Simulation summary

hydroxylated α-cristobalite SiO₂(101) (single silanols, 4.9 OH/nm²), those unreacted O-H bonds that were held in place (5 per cell) around the step O-H* + Hf(MeCp)2Me(OMe) → O-Hf(MeCp)Me(OMe)* + MeCpH, 1.6 nm² supercell by finite-field PBEsol (remark: not checked against measurements; the product may have lower forms; each bond is taken as a local mode) → total stretching-mode intensity I_IR after the reaction step (surface-normal field) 37 km/mol
hydroxylated (0001) surface of α-Al₂O₃ at a bridging OH coverage of 15.3 nm⁻², those unreacted O-H bonds that were held in place (17 per cell) around the step O-H* + SiPh(OMe)3 → O-SiPh(OMe)2* + MeOH, 1.4 nm² supercell by finite-field PBEsol (remark: not checked against measurements; the product may have lower forms; each bond is taken as a local mode) → total stretching-mode intensity I_IR after the reaction step (surface-normal field) 82 km/mol